Compound	Symmetry	System	Functional	Remark	E_surf [J/m^2]	experimental value
strontium disilicide	P4132, no. 213	(0 0 1) face, 9.8 Å thick	revPBE	doubtful: it includes the strain energy of another functional's geometry	0.74	-
L12 Pt3Ti	Pm-3m, no. 221	(1 1 1) face, 11.3 Å thick	r2SCAN meta-GGA	-	1.88	-
AlGa2As3	Imm2, no. 44	(0 1 0) face, 6.0 Å thick	SevenNet-0 (machine-learned potential)	-	0.54	-
FeLiP	P4/nmm, no. 129	(1 0 0) face, 3.7 Å thick	DFT (PBEsol)	doubtful	1.79	-
Li4Cl3Br	R-3m, no. 166	(11-20) face, 5.6 Å thick	DFT (PBE)	-	0.32	-
Al3CuNi	P3m1, no. 156	(11-20) face, 8.1 Å thick	MACE-MPA-0 (machine-learned potential)	-	1.34	-
ZnCdS2	P3m1, no. 156	(11-20) face, 3.9 Å thick	PET-OMAD-S (machine-learned potential)	-	0.33	-
CoRhV2Ge2	Pmn21, no. 31	(1 0 0) face, 5.6 Å thick	DFT (PBE)	doubtful: it includes the strain energy of another functional's geometry	1.80	-
NiCoSi4	R-3m, no. 166	(11-20) face, 3.8 Å thick	PET-OMat-S (machine-learned potential)	-	1.45	-
Pt2TiZrSi2	Pmn21, no. 31	(1 0 0) face, 7.7 Å thick	PET-MAD-S 1.6+D3(BJ) (machine-learned potential)	-	2.79	-
Nb2Cr2CN	P4mm	(110) surface, 8.6 Å film	DFT (PBE)	doubtful: it includes the strain energy of another functional's geometry	1.85	-
TaSiC2	P63mc, no. 186	(10-10) face, 13.9 Å thick	PET-OMat-S (machine-learned potential)	-	1.49	-
Zr2CaBaO6	Imm2, no. 44	(1 0 0) face, 11.7 Å thick	MACE-MPA-0 (machine-learned potential)	-	0.95	-
calcium difluoride	Pnma, no. 62	(0 1 0) face, 7.1 Å thick	PET-MAD-S 1.6 (machine-learned potential)	-	0.71	CaF2 (phase not stated): surface energy = 0.45 J/m² (78 K)
Cu4Ni	C2/m, no. 12	(1 0 0) face, 3.6 Å thick	PW91	doubtful: it includes the strain energy of another functional's geometry	2.06	-
Al2CaC2	P2/m, no. 10	(1 1 0) face, 10.0 Å thick	r²SCAN+D3(BJ)	doubtful: it includes the strain energy of another functional's geometry	0.76	-